compound & symmetry & system & functional & remark & result & experiment \\
\hline
CoTiN2 & P3m1 & - & PBEsol+DMFT & - & maximum dynamically screened moment of a d shell in the paramagnetic state 0.653 μ_B; highest instantaneous on-site magnetic moment of the d electrons 1.703 μ_B; quasiparticle mass enhancement 1.812 & - \\
MgTaCo2 & Fm-3m & - & HSEsol & - & average DOS within approximately ±0.2 eV of the Fermi level 0.275 states/eV per atom; near-E_F spin polarization 55.63 %; maximum spin magnetic moment on a single atom 1.107 μ_B & - \\
Y2Zr2Se3S3 & Pm & - & PBEsol & doubtful & average DOS within approximately ±0.2 eV of the Fermi level 0.267 states/eV per atom & - \\
Cd2Mg3Te5 & I-4m2 & - & r2SCAN & - & cell volume per atom 34.3 Å³ per atom & - \\
Ca2Co2N3 & C2/m & at 10 GPa & PBEsol & - & magnetic moment 0.00 μ_B/atom & - \\
Mo2RuNiSi2 & F-43m & - & SOGGA11 & - & average DOS within approximately ±0.4 eV of the Fermi level 0.947 states/eV per atom; maximum spin magnetic moment on a single atom 0.000 μ_B & - \\
Pb2CuO2Cl2 & I4/mmm & - & LDA & - & cell volume per atom 17.1 Å³ per atom & - \\
MgHg2Zn3Te6 & P3m1 & - & mTASK & - & conduction-band effective mass 0.11 mₑ & - \\
BaAl2ZrO6 & P4/mmm & - & rigid-ion Morse (force field) & - & lowest zone-center optical phonon frequency (negative if imaginary) -144.4 cm-1 & - \\
RbZnInCl6 & P312 & in the unit cell of CsZnInCl6 & HSE06 & - & calculated lowest direct bandgap 5.159 eV & - \\
SrPbHf2O6 & Imm2 & -0.75% biaxial strain in the (100) plane & HSE06 & - & cell volume per atom 13.5 Å³ per atom & - \\
CZGS & Ama2 & - & PBEsol & - & ΔE_f -0.48 eV per atom & - \\
Cu2AuGaSe4 & I-42m & +1% biaxial strain in the (100) plane & PBEsol & - & E_strain 0.275 meV per atom; ⟨σ_∥⟩ (tension positive) 0.258 GPa & - \\
Ag2PdAu9 & C2/m & - & HISS & - & average DOS within approximately ±0.4 eV of the Fermi level 0.238 states/eV per atom & - \\
GdY3Al4O12 & Pm & - & HSE06 & - & harmonic mean of the directional hole effective masses 0.988 mₑ; maximum spin magnetic moment on a single atom 6.930 μ_B & - \\
CsBiS2 & R3m & on the lattice of CsBiSe2 & B3PW91 & - & calculated lowest direct bandgap 2.604 eV & unstrained CsBiS2 (β, CsSbS2 type, P21/c): band gap 1.43 eV \\
Rb2CoF4 & I4/mmm & spins ferromagnetic & AM05 & - & magnetic moment 0.43 μ_B/atom & - \\
MgAu5Ag2 & I4/mmm & biaxially strained by +0.75% in the (100) plane & r2SCAN & - & average DOS within approximately ±0.2 eV of the Fermi level 0.272 states/eV per atom; E_strain 0.431 meV per atom; ⟨σ_∥⟩ (tension positive) 0.711 GPa & - \\
Zn2CdS3 & Cmc21 & - & HSE06 & - & calculated lowest direct bandgap 2.863 eV & - \\
NaLi2Rh3Se6 & R-3 & - & optB88-vdW & doubtful: it includes the strain energy of another functional's geometry & ΔE_f -0.73 eV per atom & - \\
Mn2Fe2Pd3 & Imm2 & sheared by +6.75% between the [100] and [010] axes & PBEsol & doubtful & average DOS within approximately ±0.2 eV of the Fermi level 0.957 states/eV per atom; near-E_F spin polarization 7.45 %; maximum spin magnetic moment on a single atom 2.495 μ_B; E_strain 20.52 meV per atom; shearing stress 7.698 GPa & - \\
SrV10O15 & Cmce & ε = +3% along [010], all other strain components zero & r2SCAN & - & magnetic moment 0.54 μ_B/atom & - \\
HgCd4S5 & I-4 & - & HSE06 & - & calculated lowest direct bandgap 1.745 eV; harmonic mean of the directional hole effective masses 0.337 mₑ & - \\
Ti5Ta4Co & P4/mmm & - & PBEsol & - & cell volume per atom 16.1 Å³ per atom & - \\